Calculated properties

tetragonal MnPt2Ti (P4/mmm); r2SCAN meta-GGA; principal EFG component V_zz at the Ti site: 0.47 ×10²¹ V/m²; EFG asymmetry (Ti): 0.00; absolute value of the nuclear quadrupole coupling constant of titanium: 2.79 MHz; Ti NQR frequency ν_NQR (highest line): 0.598 MHz; principal EFG component V_zz at the Mn site: -0.18 ×10²¹ V/m²; EFG asymmetry (Mn): 0.00
monoclinic ordered Na0.5Li1.5NpS3 (C2/m); r2SCAN shifted to the HSE06 gap; calculated offset of the absorption onset above the band gap: 0.11 eV; direct-transition absorption onset at α = 10 × 10⁴ cm⁻¹: 2.97 eV; α_direct at λ = 589 nm: 0.045 per μm; ideal solar cell efficiency for a 0.5 μm thick absorber with direct absorption only: 17.6 %
orthorhombic ordered Mg0.5Cd0.5PuO4 (Cmmm); r2SCAN meta-GGA; conduction-band effective mass: 4.90 m_e
orthorhombic Mn6PtRh5 (Immm); r2SCAN meta-GGA; Mn 3d orbital occupancy per atom: 5.5; occupied Mn 3d band centre relative to E_F: -2.78 eV; Rh 4d orbital occupancy per atom: 8.5; occupied Rh 4d band centre relative to E_F: -2.57 eV; Pt 5d orbital occupancy per atom: 9.1; occupied Pt 5d band centre relative to E_F: -3.77 eV